Calculated properties

Task: estimate the DFT (r2SCAN) result for Al$_{3}$OsY$_{10}$ [P6$_{3}$/mmc].
Answer: net magnetization 0.00 μB/atom

Q: What does DFT (r2SCAN) give for NbLiCs$_{2}$O$_{4}$ [Cmc2$_{1}$]?
A: The net magnetization is 0.00 μB/atom.

Task: estimate the hybrid DFT (HSE06) result for Cs2Mo3O10 [C2/c].
Answer: net magnetization 0.00 μB/atom

Task: estimate the DFT-PBEsol result for InAcCa [P6$_{3}$/mmc].
Answer: net magnetization 0.00 μB/atom

Q: What does DFT (r2SCAN) give for FeZr$_{3}$N [Cmcm]?
A: The net magnetization is 0.00 μB/atom.

Q: What does DFT (r2SCAN) give for Zr4CuO2 [R-3m]?
A: The net magnetization is 0.00 μB/atom.

Q: What does DFT (r2SCAN) give for TmRh6Si4 [P-6m2] (remark: 4f moments left out)?
A: The net magnetization is 0.00 μB/atom.

Task: estimate the DFT (r2SCAN) result for OsNiSb$_{4}$ [P2$_{1}$].
Answer: net magnetization 0.00 μB/atom

Task: estimate the HSE06+D3 result for PdNa$_{2}$S$_{2}$ [Cmc2$_{1}$].
Answer: net magnetization 0.00 μB/atom

Q: What does r2SCAN+U give for Y15ScMo16O48 [Cm]?
A: The net magnetization is 0.00 μB/atom.

Q: What does r2SCAN+rVV10 give for BiSr$_{3}$Br$_{3}$ [Pm$\bar{3}$m]?
A: The net magnetization is 0.00 μB/atom.

Task: estimate the r2SCAN+U result for CeMoF6 [P312].
Answer: net magnetization 0.00 μB/atom